Calculated properties

[PBE] monoclinic barium bismuth oxide (C2/m, monoclinic): D(E) averaged from about 0.4 eV below to about 0.4 eV above EF = 0.069 states/eV per atom
[r²SCAN] InSbSeTe₂ (R3m, rhombohedral), two-dimensional structure, 1L (remark: doubtful: it includes the strain energy of another functional's geometry): formation enthalpy = -0.31 eV atom⁻¹
[PET-OMAD-S (machine-learned potential)] Ga₈Se₇S (Cm, monoclinic) (remark: doubtful: it includes the strain energy of another functional's geometry): formation enthalpy = -0.56 eV atom⁻¹
[PBEsol] RbLiF2 (C2/c), (001) surface, 7.7 Å film: avg. NN distance rNN = 2.030 angstrom, extent of the slab's atomic coordinates along the surface normal = 6.628 angstrom, closest atom–atom distance = 1.747 angstrom
[PBE] SnGeO₄ (Cmmm, orthorhombic), (010) face, film 10.0 angstroms in thickness: E_surf = 0.99 J m⁻²
[PBE] Al₃GaN₄ (Pm3̄m, cubic), Mg replacing Ga (Mg_Ga), 1-in-4 replacement (remark: doubtful: it includes the strain energy of another functional's geometry): ΔE_sub = -0.51 eV
[vdW-DF-cx] NbWSe2Te2 (P-6m2), neutral Se vacancy, 24-atom cell (remark: doubtful: the average over energy may be far from the value at the Fermi level itself, and can even change the other way): D(E) averaged from about 0.4 eV below to about 0.4 eV above EF = 0.642 states/eV per atom
[PBE+D3] matlockite-type BaFCl (P4/nmm), Te substituting for Cl, 1 in 8: net spin magnetisation per cell = 1 Bohr magnetons, highest spin moment of any atom = 0.900 Bohr magnetons
[PW91] LaCu2Si2 (I4/mmm), As substituting for Si, 1 in 10: D(E) averaged from about 0.4 eV below to about 0.4 eV above EF = 0.240 states/eV per atom
[PET-OMAD-S (machine-learned potential)] CuSn₄ (Ccce, orthorhombic): formation enthalpy = -0.01 eV atom⁻¹
[MACE-MPA-0 (machine-learned potential)] tetragonal hafnium(IV) oxide: formation enthalpy = -3.69 eV atom⁻¹; vs experiment: HfO2 (phase not stated): formation enthalpy = -271 kcal/mol (298 K)
[PBE] GeSi₃C (Cm, monoclinic), (010) face, film 7.1 angstroms in thickness: electron affinity (EA) = 4.68 eV